DFT results

| crystal | system | functional | remark | log10 of the reactive sticking coefficient at 300 °C, neglecting site blocking by the layer |
|---|---|---|---|---|
| H2O* → OH* + H* on Mo(110) precovered with 10.7 O/nm² | A = 1.12 nm² | harmonic transition-state theory on optB88-vdW//rev-vdW-DF2 | the same calculation in rev-vdW-DF2 missed its lab check on clean surfaces' barriers; the layer has a lower arrangement that the search missed; counts from the reactant's rearranged layer; any barrier to entering the layer is left out | -2.7 |